Computed values

K3ZnH5 [I4/mcm]; r2SCAN meta-GGA; distance to the next valence band 0.42 eV
AcRhH6 [R-3m, No. 166]; r2SCAN meta-GGA; distance to the next valence band 0.00 eV
double perovskite La2ZnPtO6; r2SCAN meta-GGA; distance to the next valence band 0.00 eV
Cs2CdSnBr6 [Fm-3m, No. 225]; r2SCAN+rVV10; distance to the next valence band 1.41 eV
KCN [R3m]; r2SCAN meta-GGA; distance to the next valence band 1.89 eV
Na3AsSO3·7H2O [P2_1, No. 4]; r2SCAN meta-GGA; distance to the next valence band 0.00 eV
Ag3NbS4 [Pmn2_1, No. 31]; r2SCAN meta-GGA; distance to the next valence band 0.38 eV
IrBiP [P2_1/c, No. 14]; r2SCAN meta-GGA; distance to the next valence band 0.29 eV
CdBeTe2 [I-42d, No. 122]; r2SCAN+rVV10; distance to the next valence band 0.00 eV
C9H10AsNO4 [P-1, No. 2]; r2SCAN+rVV10; distance to the next valence band 0.03 eV
Zn3(PO4)2 [P2_1/c, No. 14]; r2SCAN meta-GGA; distance to the next valence band 0.34 eV
Ra2OCl2 [Ibam, No. 72]; r2SCAN+rVV10; distance to the next valence band 0.00 eV